Calculated properties

Compound	Symmetry	expt.	Functional	Calculated band gap [eV]
W3Mo2Te6S4	P1	-	DFT-HSE06	1.55
Ba3 Ir1	Cmcm	-	rev-vdW-DF2	0.00
Al2 Ge1 Nb1 Pt3 Ti2	Imm2	-	DFT-r2SCAN	0.00
Pb1 Se4 Sn1	P4₁22	-	DFT-r2SCAN	0.00
As1 Na1 S1 Se1	Pm	-	DFT-HSE06	0.60
Sc3ZnB4	Pmmm	-	DFT-r2SCAN	0.00
Ca2Hf5O12	P1	-	DFT-HSE06	6.26
BeTe	F-43m	band gap = 2.8 eV (indirect)	DFT-HSE06	2.70